DFT results

formula	symmetry	case	experiment	method	result
TiSnCa2O6	Pmm2, #25	-	-	PBE	lowest optical phonon at the zone centre (negative if imaginary) 60.25 cm⁻¹
Ge5Si	P3m1, #156	+1.5% biaxial strain parallel to (11-20)	-	GFN1-xTB (tight binding)	lowest optical phonon at the zone centre (negative if imaginary) 49.78 cm⁻¹
Mo2SeTe3	P3m1	+2% uniaxial strain along [11-20]	-	PBE+D3(BJ)	lowest optical phonon at the zone centre (negative if imaginary) 29.91 cm⁻¹
ordered Sn0.25Si0.25Ge0.5	P3m1, #156	+2% biaxial strain parallel to (0001)	-	PET-OMAD-S (machine-learned potential)	lowest optical phonon at the zone centre (negative if imaginary) 53.36 cm⁻¹
Be2BiI	P3m1	-	-	r²SCAN+D3(BJ)	lowest optical phonon at the zone centre (negative if imaginary) 34.69 cm⁻¹
PtAsF	-	freestanding sheet	-	PBEsol	lowest optical phonon at the zone centre (negative if imaginary) 175.4 cm⁻¹
Ni4PtCo5	P3m1, #156	-	-	PET-OMat-S (machine-learned potential)	lowest optical phonon at the zone centre (negative if imaginary) 38.74 cm⁻¹
cubic CdF2	-	-1.2% biaxial strain parallel to (001)	unstrained CdF2 (C1 (fluorite), Fm-3m): refractive index 1.56 (at 589 nm); unstrained CdF2 (fluorite, Fm-3m): electronic permittivity 2.4	PBEsol	lowest optical phonon at the zone centre (negative if imaginary) 222.9 cm⁻¹; mean electronic relative permittivity 2.910; long-wavelength refractive index (mean over directions) 1.706; birefringence (extraordinary less ordinary index) 0.009
As3SbSeTe5	Cm	-	-	PET-OMat-S (machine-learned potential)	lowest optical phonon at the zone centre (negative if imaginary) -35.19 cm⁻¹
NbAgS3	R3c, #161	-	-	MACE-MPA-0+D3(BJ) (machine-learned potential)	lowest optical phonon at the zone centre (negative if imaginary) -40.33 cm⁻¹
Nb5P6	P63/mcm	-	-	PET-OMat-S (machine-learned potential)	lowest optical phonon at the zone centre (negative if imaginary) -55.22 cm⁻¹
MoSTe	R3m, #160	+1.5% biaxial strain parallel to (0001)	-	PBE+D3(BJ)	lowest optical phonon at the zone centre (negative if imaginary) 161.9 cm⁻¹